Simulation summary

Sc3GaO6 (space group R-3, no. 148) / HSE06 / HSE06 frequency of the strongest IR mode 386 1/cm / HSE06 integrated intensity of the strongest infrared band 2092 km/mol per formula unit / HSE06 total integrated infrared absorption intensity per unit volume 82.62 km/mol per Å³ / fraction of the total IR intensity in the strongest line (HSE06) 22 % / maximum phonon frequency ω_max at Γ (HSE06, no NAC) 699 1/cm
Li4Ni3Mn5O16 (space group P2/m, no. 10) / HSE06 / HSE06 frequency of the strongest IR mode 436 1/cm / HSE06 integrated intensity of the strongest infrared band 5673 km/mol per formula unit / HSE06 total integrated infrared absorption intensity per unit volume 86.09 km/mol per Å³ / fraction of the total IR intensity in the strongest line (HSE06) 25 % / maximum phonon frequency ω_max at Γ (HSE06, no NAC) 683 1/cm
Gd3CuO6 (space group P-1, no. 2) / HSE06 / HSE06 frequency of the strongest IR mode 318 1/cm / HSE06 integrated intensity of the strongest infrared band 1520 km/mol per formula unit / HSE06 total integrated infrared absorption intensity per unit volume 55.48 km/mol per Å³ / fraction of the total IR intensity in the strongest line (HSE06) 20 % / maximum phonon frequency ω_max at Γ (HSE06, no NAC) 642 1/cm
NiWO4 (space group P2/c) / HSE06 (remark: with a line 95% as strong at 557 cm⁻¹) / HSE06 frequency of the strongest IR mode 749 1/cm
zinc fluosilicate (ZnSiF6) (space group R-3, no. 148) / HSE06 / HSE06 frequency of the strongest IR mode 705 1/cm / HSE06 integrated intensity of the strongest infrared band 1395 km/mol per formula unit / HSE06 total integrated infrared absorption intensity per unit volume 30.62 km/mol per Å³ / fraction of the total IR intensity in the strongest line (HSE06) 49 % / maximum phonon frequency ω_max at Γ (HSE06, no NAC) 717 1/cm
AgInGeS4 (space group I-4) / HSE06 / HSE06 frequency of the strongest IR mode 307 1/cm / HSE06 integrated intensity of the strongest infrared band 646 km/mol per formula unit / HSE06 total integrated infrared absorption intensity per unit volume 10.90 km/mol per Å³ / fraction of the total IR intensity in the strongest line (HSE06) 34 % / maximum phonon frequency ω_max at Γ (HSE06, no NAC) 400 1/cm
Ag3NiF6 (space group P21/c, no. 14) / HSE06 / HSE06 frequency of the strongest IR mode 400 1/cm / HSE06 integrated intensity of the strongest infrared band 241 km/mol per formula unit / HSE06 total integrated infrared absorption intensity per unit volume 15.03 km/mol per Å³ / fraction of the total IR intensity in the strongest line (HSE06) 12 % / maximum phonon frequency ω_max at Γ (HSE06, no NAC) 463 1/cm